Simulation summary

Crystal	Symmetry	Functional	Formation energy [eV/atom]
Zr5ZnPb3	P63/mcm	DFT-r2SCAN	-0.4
MgTeO4	P21/c	DFT-r2SCAN	-1.8
Ti2GeN	P63/mmc	DFT-r2SCAN	-1.3
ScGeSe3	R-3	DFT-r2SCAN	-1.1
Zr2TiN3	Immm	DFT-r2SCAN	-1.9
manganese selenogallate	I-4	r2SCAN+rVV10	-0.8
LiCu2	Immm	DFT-r2SCAN	0.0
CuTaO3	C2/m	r2SCAN+U	-2.4
Ru3IrO8	Immm	DFT-r2SCAN	-1.1
CsVN2	Fd-3m	DFT-r2SCAN	-1.0
MnAl2Si	P63/mmc	DFT-r2SCAN	-0.2
AuBe5-type ZrCu5	-	DFT-r2SCAN	-0.1
Tm3CuSi3	C2/m	DFT-r2SCAN	-0.8
CrHfF6	I4/mmm	r2SCAN+U	-3.5
LaPt6Ga4	P-6m2	DFT-r2SCAN	-0.9
La3Rh2In3	C2/m	DFT-r2SCAN	-0.8